formula & system & theory & remark & net s spin on the atom (in its PAW sphere) [electrons] & net p spin on the atom (in its PAW sphere) [electrons] & net d spin on the atom (in its PAW sphere) [electrons] \\
\hline
a-InGaZnO (In:Ga:Zn = 1:4:1) & Ga atom (neighbours O at 1.84, 1.85, 1.88 and 1.89 Å; nearest metal Ga at 3.14 Å; 4.55 Å from the defect) at an O vacancy (charge +1; the missing O was bonded to 1 In and 1 Ga; nearest metals Ga at 1.9 Å, In at 1.9 Å, Ga at 2.7 Å, Zn at 3.0 Å and Ga at 3.6 Å) & LAK on r²SCAN geometries & a learned potential made the glass; this form is never the stable one in HSE06 & 0.002 & 0.002 & 0.001 \\